Calculated properties

1. freestanding Hf₀.₅Zr₀.₅O₂ membrane with (101) faces and 8 cation layers, derived from the polar oIII polymorph (Pca2_1), polar axis c, Hf and Zr in alternate planes, with 2 × (F⁻ added on the positive face and O replaced by F on the negative face) per 37 Å² cell: r2SCAN+rVV10 (remark: not checked against measurements; it may have no barrier to the lower form; only metastable) average bond length in cation layer 7 from the positive polar surface 2.139 Å, average bond length in cation layer 8 from the positive polar surface 2.051 Å
2. a free-standing (110) film of 18 cation layers cut from anatase (I41/amd) TiO2, bare: r2SCAN+rVV10 (remark: not checked against measurements) average bond length in cation layer 7 from the surface (averaged over both surfaces) 1.943 Å, average bond length in cation layer 8 from the surface (averaged over both surfaces) 1.946 Å, average bond length in cation layer 9 from the surface (averaged over both surfaces) 1.945 Å
3. a free-standing (101) film of 8 cation layers cut from polar orthorhombic (Pca21) ZrO2, polar axis c, with 1 × (NH2⁻ added on the positive face and H⁺ added on the negative face) per 37 Å² cell: r2SCAN+rVV10 (remark: not checked against measurements) average bond length in cation layer 7 from the positive polar surface 2.140 Å, average bond length in cation layer 8 from the positive polar surface 2.078 Å
4. freestanding HfO₂ membrane with (011) faces and 8 cation layers, derived from the polar oIII polymorph (Pca2_1), polar axis c, with 2 H2O taken up on each face per 37 Å² cell: r2SCAN+rVV10 (remark: not checked against measurements) average bond length in cation layer 7 from the positive polar surface 2.120 Å, average bond length in cation layer 8 from the positive polar surface 2.117 Å